DFT results

revTPSS gives Y2CuSn (P4/mmm, no. 123) (with the lattice vectors of Y2AgSn) a DOS near EF (about ±0.2 eV) of 0.919 states/eV per atom and a mean Fermi speed of 2.840 10⁵ m/s.
r2SCAN meta-GGA gives Ba2MnZn2As2O2 (I4/mmm, no. 139) a calculated VBM–CBM gap of 0.00 eV.
DFT-LDA gives YVB4 (P6/mmm, no. 191) a minimum optical phonon frequency ω_min at the Γ point (imaginary modes negative) of 223.5 cm-1.
DFT (PBEsol) predicts that Sr2Ga2Al (Immm, no. 71) has a volume of 26.9 Å³ per atom.